r2SCAN+rVV10 predicts that Cl_i^{0} in monoclinic manganese chloride (MnCl4) (#13) (30-atom host supercell) has a displacement d_max of the most displaced host atom of 0.595 Å.
WC predicts that the (110) surface of AgIn4 (I4/mmm) (9.3 Å film) has a surface energy per unit area of 0.55 J/m^2.
DFT-r2SCAN predicts that Cl_O (site 1 of 4) in orthorhombic barium ruthenium oxide (Ba4Ru3O10) (#64) (1-in-20 replacement) has a length of lattice vector a of 5.870 Å, a b lattice parameter of 13.35 Å, a c lattice constant of 13.40 Å, a mean distance between the dopant and its 2 nearest neighbours of 2.376 Å and a volumetric strain based on volume per atom of 4.457 %.
r2SCAN+rVV10 gives a free-standing 2D crystal of monoclinic CrPS4 (#12) (2 monolayers) a maximum local spin moment of 2.993 μB.
DFT (LDA) gives the tetragonal U2SbN2 (101) surface (#139) (10.9 Å slab) a magnetic moment per atom of 0.60 μB per atom.
AM05 gives HgZn2SSe2 (I-4m2) an elastic constant C13 of 52.02 GPa, an elastic constant C33 of 78.21 GPa, an elastic constant C44 of 25.48 GPa, a νH of 0.354, a polycrystalline longitudinal sound velocity of 3.760 km s⁻¹ and a vt (polycrystal) of 1.789 km s⁻¹.
rVV10 predicts that Zr2SSeTe2 (Pm) has an average volume per atom of 28.1 Å^3/atom.
DFT-r2SCAN gives Cd_In in tetragonal Au-In compound Au6In (#123) (1-in-4 replacement) a substitution energy of -0.14 eV.
DFT-r2SCAN predicts that Si_P (site 5 of 7) in rhombohedral gallium aluminum phosphide (Ga2Al5P7) (#160) (1-in-21 replacement) has a length of lattice vector a of 3.872 Å, a c lattice constant of 66.67 Å, a mean distance between the dopant and its 4 nearest neighbours of 2.426 Å and a volumetric strain based on volume per atom of 0.654 %.
r2SCAN+rVV10 gives the orthorhombic ZnSiO3 (001) surface (#62) (9.6 Å slab) an electron affinity χ of 3.82 eV.
DFT-HSE06 predicts that Bi2O3 (Pbcn) has a calculated bandgap energy of 2.99 eV. In the lab, Bi2O3 (P21/c) shows a band gap of 2.8 eV (approximate).
DFT-PBEsol predicts that the tetragonal MoO2 (101) surface (10.4 Å slab) (remark: doubtful: differences from other cells or methods may come from unequal k-meshes, smearings or other settings) has a maximum local spin moment of 1.164 μB.